Computed values

formula & symmetry & system & functional & remark & formation energy [eV/atom] \\
\hline
Ca1 Cu1 Sb1 & #216 & - & WC & doubtful: it includes the strain energy of another functional's geometry & -0.64 \\
Ge3 Si3 Y2 & #12 & 2/2 superlattice & PBEsol & - & -0.49 \\
Au1 Cu2 S2 & #139 & - & RPA@r2SCAN & doubtful: it includes the strain energy of another functional's geometry & -0.15 \\
Cd3 Mg3 S2 Te4 & #8 & - & PBEsol & - & -0.74 \\
Ir5 Ta6 W1 & #65 & - & BEEF-vdW & doubtful: it includes the strain energy of another functional's geometry & -0.40 \\
Ga1 In3 S2 Se1 Te1 & #6 & 3/3 superlattice & PBEsol & - & -0.42 \\
Ni2 Sb1 Sn1 & #38 & - & PBEsol & - & -0.22 \\
Ge1 Mo2 Nb1 Si1 Zr1 & #6 & 1/1 superlattice & HSE06 & - & -0.61 \\
Hf1 N1 Ti2 & #36 & - & SevenNet-0 (machine-learned potential) & - & -1.04 \\
Al1 Sb2 Sc1 & #186 & - & SevenNet-0 (machine-learned potential) & - & -0.41 \\
Pb5 S6 Sn1 & #123 & - & HSE06 & - & -0.53 \\
In1 Si1 Sr2 & #38 & - & PET-OMAD-S (machine-learned potential) & - & -0.45 \\